DFT results

Q: What does DFT (r2SCAN) give for a neutral V$_{\mathrm{In}}$ center in RuIn$_{2}$ (space group P4/mmm) (24-atom supercell)?
A: The mean outward displacement of first-shell atoms from the defect site is -0.061 Å and the largest displacement of a host atom is 0.160 Å.

Q: What does DFT (r2SCAN) give for a neutral V$_{\mathrm{Te}}$ center (site 2 of 3) in Cd$_{2}$HgTe$_{3}$ (space group P$\bar{4}$m2) (24-atom supercell)?
A: The mean outward displacement of first-shell atoms from the defect site is -0.195 Å and the largest displacement of a host atom is 2.075 Å.

Task: estimate the DFT (r2SCAN) result for a neutral V$_{\mathrm{H}}$ center in Ca$_{2}$NH (calcium nitride hydride) (space group R$\bar{3}$m) (28-atom supercell).
Answer: mean outward displacement of first-shell atoms from the defect site 0.025 Å and largest displacement of a host atom 0.029 Å

Task: estimate the DFT (r2SCAN) result for a neutral V$_{\mathrm{Ti}}$ center in MAX-phase Ti$_{2}$CGe (32-atom supercell).
Answer: mean outward displacement of first-shell atoms from the defect site 0.087 Å and largest displacement of a host atom 0.087 Å

Q: What does DFT (r2SCAN) give for a neutral Mn-on-Pd antisite (site 1 of 5) in MgMnPd14 (space group P4/mmm) (32-atom cell)?
A: The mean outward displacement of first-shell atoms from the defect site is -0.018 Å and the largest displacement of a host atom is 0.023 Å.

Q: What does DFT (r2SCAN) give for a neutral Ti$_{\mathrm{Ga}}$ center (next to 1 Hf and 8 Ti) in HfTi$_{3}$Ga$_{2}$ (space group Pmc2$_{1}$) (24-atom supercell)?
A: The mean outward displacement of first-shell atoms from the defect site is 0.010 Å and the largest displacement of a host atom is 0.138 Å.

Task: estimate the DFT (r2SCAN) result for a neutral N vacancy in LiMgN (space group F-43m) (48-atom cell).
Answer: mean outward displacement of first-shell atoms from the defect site 0.093 Å and largest displacement of a host atom 0.132 Å

Task: estimate the DFT (r2SCAN) result for a neutral Al$_{\mathrm{Ti}}$ center in HfTiAl$_{2}$ (space group P4/mmm) (32-atom supercell).
Answer: mean outward displacement of first-shell atoms from the defect site -0.006 Å and largest displacement of a host atom 0.076 Å

Task: estimate the r2SCAN+rVV10 result for a neutral Mo-on-W antisite (next to 6 Se) in W3MoSe6Te2 (space group Imm2) (24-atom cell).
Answer: mean outward displacement of first-shell atoms from the defect site 0.002 Å and largest displacement of a host atom 0.009 Å

Task: estimate the DFT (r2SCAN) result for a neutral Si$_{\mathrm{Ge}}$ center (site 1 of 2) in PdCo$_{7}$Si$_{2}$Ge$_{2}$ (space group Pm) (24-atom supercell).
Answer: mean outward displacement of first-shell atoms from the defect site -0.032 Å and largest displacement of a host atom 0.047 Å

Q: What does DFT (r2SCAN) give for a neutral Cu$_{\mathrm{Mo}}$ center (next to 9 Al and 3 Cu) in Mo$_{2}$CuAl$_{9}$ (space group P312) (36-atom supercell)?
A: The mean outward displacement of first-shell atoms from the defect site is -0.008 Å and the largest displacement of a host atom is 0.111 Å.

Task: estimate the DFT (r2SCAN) result for a neutral Hf$_{\mathrm{Nb}}$ center in Hf$_{2}$NbAg (space group P4/mmm) (32-atom supercell).
Answer: mean outward displacement of first-shell atoms from the defect site 0.070 Å and largest displacement of a host atom 0.073 Å

Task: estimate the DFT (r2SCAN) result for a neutral Bi$_{\mathrm{Pd}}$ center in PtPd$_{3}$Bi$_{8}$ (space group R$\bar{3}$) (24-atom supercell).
Answer: mean outward displacement of first-shell atoms from the defect site 0.267 Å and largest displacement of a host atom 0.281 Å

Task: estimate the DFT (r2SCAN) result for a neutral Pt vacancy in MnFe2Pt2Ni5 (space group C2/m) (30-atom cell).
Answer: mean outward displacement of first-shell atoms from the defect site -0.058 Å and largest displacement of a host atom 0.124 Å

Task: estimate the DFT (r2SCAN) result for a neutral As$_{\mathrm{Si}}$ center in TaVSi$_{2}$As$_{2}$ (space group P4mm) (24-atom supercell).
Answer: mean outward displacement of first-shell atoms from the defect site 0.028 Å and largest displacement of a host atom 0.051 Å

Q: What does DFT (r2SCAN) give for a neutral Pd$_{\mathrm{La}}$ center in La$_{3}$IrPd$_{2}$Sn$_{3}$ (space group P$\bar{6}$2m) (27-atom supercell)?
A: The mean outward displacement of first-shell atoms from the defect site is -0.016 Å and the largest displacement of a host atom is 0.124 Å.